Calculated properties

Crystal; Space group; Method; Remark; Magnetization M [μ_B/atom]
orthorhombic MgSi2O5; Pbam, orthorhombic; r2SCAN; -; 0.00
orthorhombic YAlO3 (yttrium monoaluminate); Pnma, orthorhombic; r2SCAN+rVV10; -; 0.00
monoclinic zinc tungsten oxide; -; HSE06; -; 0.00
FeCo5Ga2; P4/mmm; r2SCAN+rVV10; -; 1.35
cubic Tl3NbSe4; I-43m, cubic; HSEsol; -; 0.00
CsBrF4; Immm; HSE06+D3; -; 0.00
cubic Ba2YbSbO6; Fm-3m, cubic; r2SCAN; the magnetic order is undecided; 0.00
hexagonal CaZnGe; P63/mmc, hexagonal; r2SCAN; -; 0.00